formula  space group  case  theory  remark  work function Φ [eV]
cubic ScAl  Pm-3m  suspended (110)-oriented film, 3.1 nm in thickness,, number of atomic layers N = 13  RPBE on rescaled r²SCAN geometries  this method missed its lab check on elements' work functions  3.49